First-principles data

Formula & Theory & Hf–C distance in the transition state, breaking bond [angstrom] & Modulus of the imaginary harmonic frequency of the transition structure on a rigid slab [cm^-1] & net Bader charge of the adsorbate at the transition state [e] & E_ZPE(TS) − E_ZPE(IS) [eV] \\
\hline
reaction Hf(MeCp)2* → Hf(MeCp)* + (MeCp)* on Si-terminated HfSi(210) (axes b < c < a) & rev-vdW-DF2 & 3.28 & 39 & 0.09 & 0.02 \\